Computed values

Calculations on SiH3OCH(CH3)2 adsorbed on Si/Ti-terminated C54-TiSi2(131) (axes a < b < c) with rev-vdW-DF2 (remark: some starts fell apart, so it may be short-lived) yield a shortest bond from adsorbate O to surface Ti of 1.98 Å, a shortest bond from adsorbate Si to surface Ti of 2.60 Å, a shortest bond from adsorbate H to surface Ti of 1.83 Å, a C-C bond length within the adsorbate of 1.52 Å, a C-O bond length within the adsorbate of 1.47 Å and a O-Si bond length within the adsorbate of 1.82 Å.